Calculated properties

* Si(100)-(2×1), with one H on each dimer atom versus amorphous SiO2 with 4.1 OH per nm², initial uptake of tricarbonyl(trimethylenemethane)ruthenium after the inhibitor (dimethylamino)trimethylsilane (100 Pa; a layer with a one-molecule gap in each cell wherever it stays), precursor at 10 Pa: transition-state theory on rev-vdW-DF2//r2SCAN+rVV10 (no better than guessing on published processes) (remark: this method missed its lab check on sticking probabilities; first steps on ideal surfaces, not a film's selectivity; one patch of a glass that a learned potential made; the reference surface relaxed to a lower form; the slab has a lower form; this approach missed its lab check on selectivity; uptake on H-terminated Si is rough; uptake on SiO2 is rough) log10(uptake rate on H-terminated Si / uptake rate on SiO₂) at 150 °C 2.6